Calculated properties

TaSiC2 (P3m1); PBEsol; average DOS within approximately ±0.4 eV of the Fermi level 0.306 states/eV per atom
2H-AlP; PBEsol; lowest ω$_{opt}$(Γ) (< 0 if imaginary) 98.93 cm^-1